formula  space group  case  method  work function [eV]  measured
CrB-type niobium monoboride  Cmcm  (0 0 1) face, NbB termination above NbB  DFT (r2SCAN)  3.41  NbB (Cmcm): work function 3.61 eV (298 K)
Er5NiPb3  P63/mcm  (10-10) face, Pb termination above Er  DFT (r2SCAN)  4.14  -
B2 ScIr  Pm-3m  (110) surface, ending in ScIr over ScIr  DFT (r2SCAN)  4.18  -
Al2EuGe  Pnma  (1 0 0) face, Al termination above Al  DFT (r2SCAN)  3.75  -
IrMg3  P63cm  (10-10) face, Mg termination above MgIr, Mg and IrMg3  DFT (r2SCAN)  3.82  -
cubic trisilicon tetranitride  -  (1 1 1) face, a half-occupied layer of Si termination above Si and 4 N  DFT (r2SCAN)  5.47  -
fcc elemental lead  -  (1 0 0) face, Pb termination above Pb  DFT (r2SCAN)  3.91  work function 4.01 eV ((100) face)
B4TbV  Pbam  (1 0 0) face, B (out of TbVB2) termination above B, TbVB (out of TbVB2) and B  DFT (r2SCAN)  4.36  -